ZrSn2S3Se3 (Cm, #8) / r2SCAN+D3(BJ) / enthalpy of formation -0.85 eV atom⁻¹
Pb5CdSeTe5 (P3m1) / PBEsol / enthalpy of formation -0.37 eV atom⁻¹
TaNbCr4Mo2 (P-4m2, #115) / r2SCAN / enthalpy of formation 0.23 eV atom⁻¹
Hf3Au3Zn3Al2Ga (P-1, #2) / r2SCAN+SOC (remark: doubtful: it includes the strain energy of another functional's geometry) / enthalpy of formation -0.42 eV atom⁻¹
Ti5In3 (Cmmm, #65) / PET-OMAD-S (machine-learned potential) / enthalpy of formation -0.17 eV atom⁻¹
Na3BiSe4 (Cmmm) / PBEsol / enthalpy of formation -0.60 eV atom⁻¹
In2BiS (R-3m, #166) / LDA / enthalpy of formation -0.23 eV atom⁻¹
Mo3WSe12 (Cm) / LDA (remark: doubtful: it includes the strain energy of another functional's geometry) / enthalpy of formation -0.03 eV atom⁻¹
Ca6SnSiNF (F-43m) / PET-MAD-S 1.6 (machine-learned potential) / enthalpy of formation -1.34 eV atom⁻¹
BaCu2S4 (I4_1/a, #88) / MACE-MPA-0 (machine-learned potential) / enthalpy of formation -0.61 eV atom⁻¹
Pb3Hg5Se8 (P3m1, #156) / GAM (remark: doubtful: it includes the strain energy of another functional's geometry) / enthalpy of formation -0.13 eV atom⁻¹
BaCd3O4 (Cmmm, #65) / mBEEF / enthalpy of formation -1.50 eV atom⁻¹